Computed values

Q: What does GFN1-xTB (tight binding) give for ordered Si0.5Ge0.5 [#160] (biaxially strained by -3% in the (11-20) plane)?
A: The total energy per atom referenced to zero strain is 19.62 meV/atom and the mean in-plane stress σ_∥ (positive = tensile) is -4.431 GPa.

Q: What does Stillinger-Weber (force field) give for 10H-ZnS (biaxially strained by +3% in the (10-10) plane)?
A: The total energy per atom referenced to zero strain is 10.11 meV/atom and the mean in-plane stress σ_∥ (positive = tensile) is 2.814 GPa.